Compound & Space group & Functional & Compression modulus [GPa] \\
\hline
Ge$_{4}$Rh$_{4}$ScTi & Cmmm, No. 65 & PET-OMAD-S (machine-learned potential) & 155 \\
RuSi$_{2}$Zr$_{2}$ & Immm, No. 71 & PBEsol & 180 \\
PdPtSi$_{2}$Zr$_{2}$ & Pmn2$_{1}$, No. 31 & PBEsol & 188 \\
LuRuZn$_{2}$ & I4/mmm, No. 139 & PBEsol & 130 \\
NaRbTe & F-43m, No. 216 & PET-OMAD-S (machine-learned potential) & 15 \\
MgTaN2 & R-3m & HSE06 & 240 \\
PbAg2S2 & P-3m1 & PBEsol & 71 \\
MgOSrTe & P6$_{3}$mc, No. 186 & PBEsol & 48 \\
WPtRu & P4/nmm & PBEsol & 311 \\
Pb5S4Te & R-3m & PBEsol & 56 \\
Ir$_{2}$Te$_{4}$Zn & Fd-3m, No. 227 & PBEsol & 81 \\
CuIrN$_{2}$Sr$_{2}$ & Pmmm, No. 47 & HSE06 & 102 \\
Au$_{2}$MgSr & P4/mmm, No. 123 & HSE06 & 54 \\
ScTaO4 & I-4m2 & PBEsol & 177 \\
CCo$_{3}$Ta$_{8}$ & P422, No. 89 & PBEsol & 249 \\
tetragonal TaCaNO₂ & No. 99 & PBEsol & 130 \\